First-principles data

- (100)-oriented orthorhombic MgSiN2 surface, 8.0 Å film: PBE avg. NN distance r_NN 1.778 Å, separation of the film's two opposite outermost atomic planes 6.410 Å, minimum distance between any two atoms 1.658 Å
- (110)-oriented rock-salt CaSe surface (Fm-3m, #225), 12.5 Å film: r²SCAN avg. NN distance r_NN 2.894 Å, separation of the film's two opposite outermost atomic planes 10.59 Å, minimum distance between any two atoms 2.838 Å
- (100)-oriented PdNiGe surface (P4/nmm, #129), 9.1 Å film: PBE avg. NN distance r_NN 2.412 Å, separation of the film's two opposite outermost atomic planes 7.373 Å, minimum distance between any two atoms 2.351 Å
- (11-20)-oriented Pb4S3Se surface (R-3m, #166), 10.5 Å film: PBEsol avg. NN distance r_NN 2.839 Å, separation of the film's two opposite outermost atomic planes 8.507 Å, minimum distance between any two atoms 2.772 Å
- (0001)-oriented MnFe2 surface (P-3m1, #164), 4.9 Å film: PBE avg. NN distance r_NN 2.270 Å, separation of the film's two opposite outermost atomic planes 3.589 Å, minimum distance between any two atoms 2.021 Å
- (110)-oriented CoFe surface (Pm-3m, #221), 7.9 Å film: PBEsol avg. NN distance r_NN 2.377 Å, separation of the film's two opposite outermost atomic planes 5.991 Å, minimum distance between any two atoms 2.330 Å
- tetragonal BaFe2As2 (I4/mmm), (100) surface, 5.9 Å film: PBEsol avg. NN distance r_NN 2.464 Å, separation of the film's two opposite outermost atomic planes 4.387 Å, minimum distance between any two atoms 2.246 Å
- (11-20)-oriented Zr2InC MAX phase surface (P6_3/mmc, #194), 5.0 Å film: PBEsol avg. NN distance r_NN 2.406 Å, separation of the film's two opposite outermost atomic planes 3.146 Å, minimum distance between any two atoms 2.160 Å
- (11-20)-oriented YAlInN3 surface (P3m1, #156), 8.1 Å film: PBEsol avg. NN distance r_NN 2.047 Å, separation of the film's two opposite outermost atomic planes 6.930 Å, minimum distance between any two atoms 1.863 Å
- (10-10)-oriented hcp Tc surface, 14.1 Å film: PBEsol avg. NN distance r_NN 2.655 Å, separation of the film's two opposite outermost atomic planes 12.36 Å, minimum distance between any two atoms 2.613 Å
- V2HfTa2C5 (Imm2), (010) surface, 8.8 Å film: PBE avg. NN distance r_NN 2.107 Å, separation of the film's two opposite outermost atomic planes 6.789 Å, minimum distance between any two atoms 1.974 Å
- (001)-oriented WTiO4 surface (P2_1/c, #14), 9.9 Å film: PBE avg. NN distance r_NN 1.890 Å, separation of the film's two opposite outermost atomic planes 9.214 Å, minimum distance between any two atoms 1.796 Å